{"formula": "splitting of surface-bound Mo(NH2)(OH) into surface-bound MoO(NH2) and one hydrogen adatom on the (001) face of beta-Mo2N terminated by molybdenum and nitrogen", "xc": "r2SCAN+rVV10//rev-vdW-DF2", "remark": "this method puts whole depositions too far uphill; the program warned about an electronic state", "reaction energy relative to isolated adsorbed species, without coadsorbate interactions [eV]": -0.79}
{"formula": "borophosphosilicate glass with three B and two P to 14 Si (modelled as Si28B6P4O75)", "case": "reaction P=O + HF → P(F)-OH of one molecule with one P=O bond, at one 1.45 Å bond picked for a low transition state, with the attacked P bonded to 4 O, and the double bond's O to 1 P", "xc": "r2SCAN on r2SCAN+rVV10 geometries", "remark": "the same calculation in r2SCAN+rVV10 missed its lab check on reaction energies; the glass is a bond-switching model", "product-state energy with the free molecule plus empty glass as the zero of energy (negative = more stable) [eV]": 0.13}
{"formula": "a-HfO2 (6.7 OH/nm²)", "case": "reaction O-H* + HfI4 → O-HfI3* + HI at a full inhibitor layer of (dimethylamino)trimethylsilane (bound by SiMe3(NMe2) + H* → SiC3H9* + C2H7N; 2.5 per nm²), less one molecule per cell,, cell footprint 1.19 nm²", "xc": "HSE06-D3(BJ)//r2SCAN+rVV10", "remark": "not checked against measurements; one patch of a glass that a learned potential made", "final-state energy with products adsorbed, relative to reactants at infinite separation [eV]": -2.59, "reaction energy including product desorption, relative to the separated reactants [eV]": -1.97}
{"formula": "α-cristobalite SiO2(101) with 4.9 single silanols per nm²", "case": "etch step (*O)3ZrF + HCl(g) → (*O)2ZrClF···*OH (HCl adding across the Zr-O back bond; Zr in place of the reacting Si atom), 1.63 nm² cell", "xc": "HSE06-D3(BJ)//r2SCAN+rVV10 with a ωB97M-V cluster correction", "remark": "not checked against measurements", "E(product) − E(separated reactants) [eV]": -0.68}
{"formula": "dissociation of adsorbed COH to adsorbed OH and C on the Ru(0001) surface with atomic oxygen preadsorbed at a coverage of 9.8 nm⁻²", "case": "1.02 nm² of surface per periodic cell", "xc": "optB88-vdW//rev-vdW-DF2", "remark": "not checked against measurements", "reaction energy relative to isolated adsorbed species, without coadsorbate interactions [eV]": 1.12}
{"formula": "H-terminated Si(001)-(2×1) except at the reaction site", "case": "reaction I* + H* → HI(g) (recombinative desorption) at neighbouring atoms of two dimers in one row (Ge-I and Ge-H), cell cross-section 2.36 nm² parallel to the surface", "xc": "HSE06-D3(BJ)//r2SCAN+rVV10", "remark": "not checked against measurements", "reaction energy ΔE_r to the isolated products [eV]": 2.85}
{"formula": "CH3N(C)CH2CH2N(CH)CH3* → CH3N(C)CH2CH2NCH3* + CH* on Al/Ni-terminated NiAl(110)", "xc": "optB88-vdW//rev-vdW-DF2", "remark": "not checked against measurements", "reaction energy relative to isolated adsorbed species, without coadsorbate interactions [eV]": -0.10}
{"formula": "amorphous SiOCN with 11% H (modelled as Si40O40N18C10H14)", "case": "reaction Si-N + H2O → Si-OH + H-N of one molecule with one Si-N bond, at one 1.73 Å bond picked as typical, with the attacked Si bonded to 2 O, 1 N and 1 C, and the leaving N to 3 Si at angles of 116° and 118° to the bond", "xc": "PBE0-D3(BJ) on r2SCAN+rVV10 geometries", "remark": "the same calculation in r2SCAN+rVV10 missed its lab check on reaction energies; the glass is a bond-switching model; the attacked bond doesn't fully break", "product-state energy with the free molecule plus empty glass as the zero of energy (negative = more stable) [eV]": 0.89}
{"formula": "the reaction SiN* → N* + Si* on Ir(111)", "xc": "rev-vdW-DF2", "remark": "not checked against measurements", "reaction energy relative to isolated adsorbed species, without coadsorbate interactions [eV]": -0.65}
{"formula": "cyclo[CCHCHCHCH]* → cyclo[CCCHCHCH]* + H* on Ni/Si-terminated NiSi(111)", "xc": "r2SCAN+rVV10//rev-vdW-DF2", "remark": "not checked against measurements", "reaction energy relative to isolated adsorbed species, without coadsorbate interactions [eV]": -0.60}
{"formula": "Al(C2H5)2Cl* → Al(C2H5)Cl* + C2H5* on Al/Ir-terminated IrAl(110)", "xc": "RPBE//rev-vdW-DF2", "remark": "this method puts whole depositions too far uphill", "reaction energy relative to isolated adsorbed species, without coadsorbate interactions [eV]": -0.42}
{"formula": "Cu2O(100) model of the Cu native oxide, with 5.6 bridging OH sites per nm²", "case": "reaction [C5H7O2]* + Ru(EtCp)2 → EtCp* + [C5H7O2]Ru(EtCp)* (Ru(EtCp)2 = bis(ethylcyclopentadienyl)ruthenium) at a full inhibitor layer of acetylacetone (enol) (bound by Hacac + OH* → C5H7O2* + H2O; 2.8 per nm²), cell footprint 1.43 nm²", "xc": "HSE06-D3(BJ)//r2SCAN+rVV10", "remark": "not checked against measurements", "final-state energy with products adsorbed, relative to reactants at infinite separation [eV]": 2.46}
{"formula": "the reaction CCO* → CO* + C* on Mo(111)", "xc": "RPBE//rev-vdW-DF2", "remark": "not checked against measurements", "reaction energy relative to isolated adsorbed species, without coadsorbate interactions [eV]": 0.52}
{"formula": "*RhCl2 + *H → *RhCl + *HCl on the mixed Al/Rh-terminated RhAl(110) surface", "xc": "rev-vdW-DF2", "remark": "this method puts whole depositions too far uphill", "reaction energy relative to isolated adsorbed species, without coadsorbate interactions [eV]": 1.73}
{"formula": "elementary step W(CH3)Cl4* + H* → WCl4* + CH4* on W(110)", "xc": "RPBE//rev-vdW-DF2", "remark": "this method puts whole depositions too far uphill", "reaction energy relative to isolated adsorbed species, without coadsorbate interactions [eV]": -0.02}
{"formula": "the reaction Ru(Me-amd)2* + H* → Ru(Me-amd)* + HMe-amd* on Ru/Si-terminated CsCl-type RuSi(110)", "case": "HMe-amd: N,N'-dimethylacetamidine, Me-amd: N,N'-dimethylacetamidinate", "xc": "optB88-vdW//rev-vdW-DF2", "remark": "this method puts whole depositions too far uphill", "reaction energy relative to isolated adsorbed species, without coadsorbate interactions [eV]": 0.99}
{"formula": "amorphous Si3N4 with 4.3 NH2 and 4.3 NH per nm²", "case": "reaction [CH3O3S]* + Hf(NMe2)4 → NMe2* + [CH3O3S]Hf(NMe2)3 (Hf(NMe2)4 = tetrakis(dimethylamido)hafnium) at a full inhibitor layer of methanesulfonic acid (bound by MeSO3H + NH2* → CH3SO3* + NH3; 3.4 per nm²), less one molecule per cell,, 1.16 nm² cell", "xc": "optB88-vdW//r2SCAN+rVV10", "remark": "not checked against measurements; its edge-sharing tetrahedra may be unusually reactive; one patch of a glass that a learned potential made; the slab has a lower form", "final-state energy with products adsorbed, relative to reactants at infinite separation [eV]": -1.59}
{"formula": "H-covered 4H-SiC(0001) with one adatom bound to each topmost Si", "case": "etch step F2(g) → F (on the site's neighbour H) + F (on the site's own Si), with the surface's Si-H parted, which frees HF (the first reaction of F2 near the Si-C back bond of (*C)3SiH), computational cell spanning 0.98 nm² in the surface plane", "xc": "r2SCAN+rVV10", "remark": "not checked against measurements; on the hexagonally stacked one of this polytype's two terraces", "E(product) − E(separated reactants) [eV]": -7.27}
{"formula": "reaction Co(EtCp)2* → Co(cyclo[C(CHCH3)CHCHCHCH])(EtCp)* + H* on Si-terminated CoSi2(111)", "xc": "optB88-vdW//rev-vdW-DF2", "remark": "this method puts whole depositions too far uphill", "reaction energy relative to isolated adsorbed species, without coadsorbate interactions [eV]": 0.10}
{"formula": "reaction TiCl* → Ti* + Cl* on Si-terminated C54-TiSi2(111) precovered with 8.8 Si per nm²", "case": "1.36 nm² of surface per periodic cell", "xc": "rev-vdW-DF2", "remark": "this method puts whole depositions too far uphill", "reaction energy relative to isolated adsorbed species, without coadsorbate interactions [eV]": 0.84}
{"formula": "the reaction SiH2CH3* → CH3* + SiH2* on Cu(111)", "xc": "rev-vdW-DF2", "remark": "not checked against measurements", "reaction energy relative to isolated adsorbed species, without coadsorbate interactions [eV]": 0.94}
{"formula": "amorphous Al2O3 with 7.2 OH per nm²", "case": "reaction O-H* + SiHCl3 → O-SiHCl2* + HCl, 1.11 nm² cell", "xc": "rev-vdW-DF2//r2SCAN+rVV10", "remark": "not checked against measurements; one patch of a glass that a learned potential made; other bonds change too; the slab has a lower form", "final-state energy with products adsorbed, relative to reactants at infinite separation [eV]": -1.27, "reaction energy including product desorption, relative to the separated reactants [eV]": -0.88, "product desorption energy [eV]": 0.38}
{"formula": "dissociation of adsorbed cyclo[C(CH2CH3)CH2CH2CH2CH] into cyclo[C(CH2CH3)CH2CH2CHCH]* and H* on Rh(111)", "xc": "optB88-vdW//rev-vdW-DF2", "remark": "not checked against measurements", "reaction energy relative to isolated adsorbed species, without coadsorbate interactions [eV]": -0.31}
{"formula": "dissociation of adsorbed AlH into adsorbed Al and adsorbed H on Al/Sc-terminated Al3Sc(111)", "xc": "rev-vdW-DF2", "remark": "this method puts whole depositions too far uphill", "reaction energy relative to isolated adsorbed species, without coadsorbate interactions [eV]": -0.26}